Calculated properties

a model fitted to full electron-phonon transport (PBEsol, on bands fitted to HSE06's, with spin-orbit coupling) run on tetragonal CuBS2 in I-42d, carriers: both finished: best power factor with electrons, as a mean over directions, by a model fitted to full matrix elements = 28 μW/(cm K²), best power factor with holes, as a mean over directions, by a model fitted to full matrix elements = 36 μW/(cm K²)
a model fitted to full electron-phonon transport (PBEsol, on bands fitted to HSE06's, with spin-orbit coupling) run on orthorhombic tin monosulfide in Pnma, carriers: electrons finished: best power factor with electrons, as a mean over directions, by a model fitted to full matrix elements = 6.9 μW/(cm K²)
a model fitted to full electron-phonon transport (PBEsol, on bands fitted to HSE06's, with spin-orbit coupling) run on trigonal BaSn2Te3 in P-3m1, carriers: both finished: best power factor with electrons, as a mean over directions, by a model fitted to full matrix elements = 5.2 μW/(cm K²), best power factor with holes, as a mean over directions, by a model fitted to full matrix elements = 4.8 μW/(cm K²)
a model fitted to full electron-phonon transport (PBEsol, on bands fitted to HSE06's, with spin-orbit coupling) run on cubic K2Ge2O3 in I2_13, carriers: both finished: best power factor with electrons, as a mean over directions, by a model fitted to full matrix elements = 5.7 μW/(cm K²)
a model fitted to full electron-phonon transport (PBEsol, on bands fitted to HSE06's, with spin-orbit coupling) run on hexagonal tungsten diselenide (WSe2) in P6_3/mmc finished: best power factor with electrons, as a mean over directions, by a model fitted to full matrix elements = 47 μW/(cm K²)
a model fitted to full electron-phonon transport (PBEsol, on bands fitted to HSE06's) run on cubic germanium tetrabromide (GeBr4) in P-43m, carriers: electrons finished: best power factor with electrons, as a mean over directions, by a model fitted to full matrix elements = 4.3 μW/(cm K²)
a model fitted to full electron-phonon transport (PBEsol, on bands fitted to HSE06's) run on tetragonal CuCdZnAlTe4 in I-4, carriers: electrons finished: best power factor with electrons, as a mean over directions, by a model fitted to full matrix elements = 9.6 μW/(cm K²)
a model fitted to full electron-phonon transport (PBEsol, on bands fitted to HSE06's, with spin-orbit coupling) run on rhombohedral LuBiO3 in R-3, carriers: electrons finished: best power factor with electrons, as a mean over directions, by a model fitted to full matrix elements = 2.9 μW/(cm K²)